Calculated properties

With r2SCAN, we obtain for Y2NiC2 (I4/mmm) a magnetization M of 0.0 μB per atom.

With r2SCAN, we obtain for monoclinic K5BiMoO4 (P21) a magnetization M of 0.0 μB per atom.